Calculated properties

Within rev-vdW-DF2//r2SCAN+rVV10, an inhibitor layer of methanethiol (bound by MeSH → CH3S* + ½ H2) on clean copper (111) surface (slab cell with a surface area of 1.48 nm²) (remark: r2SCAN+rVV10 missed its lab check on layers' densities and losses) is found to have a differential reaction energy per molecule between coverages of 0 and 0.7 nm⁻² of -0.99 eV, a differential reaction energy per molecule between coverages of 0.7 and 1.3 nm⁻² of -1.04 eV, a differential reaction energy per molecule between coverages of 1.3 and 2 nm⁻² of -1.08 eV, a differential reaction energy per molecule between coverages of 2 and 2.7 nm⁻² of -1.00 eV, a differential reaction energy per molecule between coverages of 2.7 and 3.4 nm⁻² of -1.04 eV and a differential reaction energy per molecule between coverages of 3.4 and 4 nm⁻² of -1.02 eV.